DFT results

| crystal | system | method | remark | result |
|---|---|---|---|---|
| TiN(111), with a full layer of O in the places of the next N, after adsorbing 12.9 Cl per nm² | reaction HCl(g) → Cl(surface) + 1/2 H2(g), periodic surface cell, 0.93 nm² in area | r²SCAN+rVV10 | not checked against measurements; a rebuilt layer, which a real surface needn't reach | mean differential reaction energy over the range from zero to this coverage -0.43 eV |
| initially clean, siloxane-terminated α-quartz SiO₂(0001) with 7.0 O/nm² replaced by Cl (2 Cl per O) | reaction O(surface) + 2 HCl(g) → 2 Cl(surface) + H2O(g), periodic surface cell, 1.44 nm² in area | RPA@PBEsol//r²SCAN+rVV10 | not checked against measurements; a rebuilt layer, which a real surface needn't reach | mean differential reaction energy over the range from zero to this coverage 0.26 eV |
| rearranged form of amorphous InGaZnO4 with OH, after replacing 3.4 OH per nm² by F | reaction OH(surface) + HF(g) → F(surface) + H2O(g), 1.16 nm² cell | r²SCAN+rVV10 | not checked against measurements; one patch of a glass that a learned potential made | mean differential reaction energy over the range from zero to this coverage -0.24 eV; mean reaction energy between 1.7 nm⁻² and this coverage -0.13 eV |
| hydroxylated monoclinic HfO₂ (001) surface with 7.6 bridging OH/nm², after uptake of 1.9 HCl/nm² | reaction HCl(g) → HCl(surface, split or whole), periodic surface cell, 1.05 nm² in area | rev-vdW-DF2//r²SCAN+rVV10 | not checked against measurements | mean differential reaction energy over the range from zero to this coverage -1.47 eV; mean reaction energy between 0.9 nm⁻² and this coverage -1.51 eV |
| bare AlN(101̄0) following hydrogen adsorption, 2.2 × 10¹⁴ cm⁻² H added | reaction H(g) → H(surface), periodic surface cell, 0.93 nm² in area | r²SCAN+rVV10 | not checked against measurements | mean differential reaction energy over the range from zero to this coverage -3.18 eV |
| initially bare Cu(100), after adsorbing 15.8 H per nm² | reaction 1/2 H2(g) → H(surface), 1.01 nm² cell | r²SCAN+rVV10 | this method missed its lab check; a rebuilt layer, which a real surface needn't reach | mean differential reaction energy over the range from zero to this coverage -0.18 eV; mean reaction energy between 11.8 nm⁻² and this coverage 0.01 eV |
| initially bare anatase TiO2(101), after replacing 1.7 O per nm² by S | reaction O(surface) + H2S(g) → S(surface) + H2O(g), 1.16 nm² cell | rev-vdW-DF2//r²SCAN+rVV10 | not checked against measurements | mean differential reaction energy over the range from zero to this coverage 0.22 eV; mean reaction energy between 0.9 nm⁻² and this coverage 0.21 eV |
| originally adsorbate-free NiSi(010) (space group setting Pnma, shortest cell edge b) after an uptake of 0.9 H atoms/nm² | reaction H(g) → H(surface), periodic surface cell, 1.13 nm² in area | rev-vdW-DF2//r²SCAN+rVV10 | not checked against measurements; the starting surface has a lower form | mean differential reaction energy over the range from zero to this coverage -2.96 eV |